First-principles data

r2SCAN run on tetragonal Cu₂CdO₄ (space group #88) finished: shortest Cu–O bond length = 1.83 angstrom, shortest Cd–O bond length = 2.39 angstrom
r2SCAN run on δ-SrSiO₃ finished: shortest Si–O bond length = 1.60 angstrom, shortest Sr–O bond length = 2.45 angstrom
r2SCAN run on tetragonal Cr₂As (space group #129) finished: shortest Cr–As bond length = 2.52 angstrom
r2SCAN+rVV10 run on cubic ordered Cd₀.₈₇₅Zn₀.₁₂₅Te (space group #216) finished: shortest Zn–Te bond length = 2.68 angstrom, shortest Cd–Te bond length = 2.80 angstrom
r2SCAN run on rhombohedral In₆WO₁₂ (space group #148) finished: shortest W–O bond length = 1.93 angstrom, shortest In–O bond length = 2.07 angstrom
r2SCAN run on monoclinic YBi₁₅O₂₄ (space group #6) finished: shortest Bi–O bond length = 2.06 angstrom, shortest Y–O bond length = 2.12 angstrom
r2SCAN run on monoclinic CoV₂Se₄ (space group #12) finished: shortest V–Se bond length = 2.46 angstrom, shortest Co–Se bond length = 2.51 angstrom
r2SCAN+rVV10 run on trigonal ordered CaI₁.₅Br₀.₅ (space group #164) finished: shortest Ca–Br bond length = 2.93 angstrom, shortest Ca–I bond length = 3.12 angstrom